Simulation summary

Q: What does rev-vdW-DF2 give for Sn substituting for Mg in Ba2MgPtO6 in Fm-3m (1 in 4) (remark: doubtful: it includes the strain energy of another functional's geometry)?
A: The substitution energy is 1.96 eV.

Q: What does r2SCAN give for a Ti dopant on a Nb site (Ti_Nb) (site 1 of 5) in Nb14VPt intermetallic in P4/mmm, #123 (1 in every 28 substituted)?
A: The substitution energy is 0.05 eV.

Task: estimate the r2SCAN result for Al substituting for Ge in Cs2GeF2Cl4 in I4/mmm (1 in 4).
Answer: substitution energy -1.77 eV

Q: What does HSE06 give for a Ge dopant on an Al site (GeAl) (4-fold site) in La2Ag4ZnAl3 intermetallic in C222, #21 (1 in every 9 substituted)?
A: The substitution energy is -0.25 eV.